Computed values

| Formula | Symmetry | Method | Shear elastic modulus [GPa] | Young's modulus [GPa] | Poisson coefficient | Theoretical density [g/cc] | K [GPa] | Universal anisotropy factor A_U |
|---|---|---|---|---|---|---|---|---|
| Ti2VPt | P42/mmc | DFT-r2SCAN | 85.7 | 219 | 0.28 | 9.40 | 163 | 0.13 |
| orthorhombic Sr3Zn4 | Immm | DFT-r2SCAN | 10.2 | 27.5 | 0.34 | 4.33 | 28.6 | 1.0 |